First-principles data

Within ωB97M-V//ωB97X-D3(BJ), the gas-phase dissociative ionization e⁻ + Hf(CH2SiMe3)Cl3 → HfCl3⁺ + CH2SiMe3 + 2 e⁻ (remark: not checked against measurements) is found to have a thermochemical threshold at 0 K of 11.36 eV.

Within transition-state theory on HSE06-D3(BJ)//r²SCAN+rVV10, the reaction O-H* + RuCpEt(CO)2 → O-RuEt(CO)2* + CpH (RuCpEt(CO)2 = dicarbonyl(cyclopentadienyl)(ethyl)ruthenium) at a full inhibitor layer of acetic acid (bound by AcOH + OH* → C2H3O2* + H2O; 0.7 per nm²) on methylated amorphous SiO₂ with 2.8 × 10¹⁴ Si-CH₃/cm² and 1.4 × 10¹⁴ OH/cm² (SiOCH model) (in-plane cell area 1.45 nm², pressure of the gas 10 Pa) (remark: not checked against measurements; one patch of a glass that a learned potential made; the slab may have a lower form; with estimated vibrations) is found to have a log10 of the net turnover frequency in s⁻¹ at 150 °C, neglecting competing reactions of -19.1, a log10 of the net turnover frequency in s⁻¹ at 250 °C, neglecting competing reactions of -14.8 and a log10 of the net turnover frequency in s⁻¹ at 350 °C, neglecting competing reactions of -11.9.

Within LAK on r²SCAN geometries, an O atom (bonded to 2 In, 1 Ga and 1 Zn; to 2 In and 1 Zn without the defect; 3.31 Å from the defect) at interstitial H (charge -1; as a hydroxyl; nearest metals Zn at 2.4 Å, Zn at 2.4 Å, In at 2.5 Å, Ga at 2.6 Å and In at 2.6 Å) in a-InGaZnO₄ (cooling rate 270 K/ps) (remark: such values missed their lab check; a learned potential made the glass; metals trap two of the electrons, and in HSE06 such forms are almost never as stable as charge +1) is found to have a ¹⁷O NMR quadrupolar coupling parameter C_Q of -1.21 MHz.

Within r²SCAN+rVV10, Cr(CO)₆ on bare TiO₂ anatase (101) (molecular adsorption, coverage 0.86 nm⁻²) is found to have a slab deformation energy of 0.03 eV, an adsorbate deformation energy of 0.05 eV, an adsorbate-surface interaction energy E_int at the adsorbed geometry of -0.94 eV and a non-local dispersion part of the adsorption energy of -0.45 eV.